Compound, Symmetry, System, Functional, Result
TaV6, "I4/mmm, No. 139", -, HSE06, cell volume per atom 13.8 A^3/atom
In2GaAl2BAs6, "P1, No. 1", "P1 ordered phase, 55% dissimilar pairs", r²SCAN, density 4.929 g/cm³; average nearest-neighbour interatomic distance 2.368 Å; unit-cell edge length a 7.996 Å; cell length b 8.058 Å; cell parameter along the c axis 10.54 Å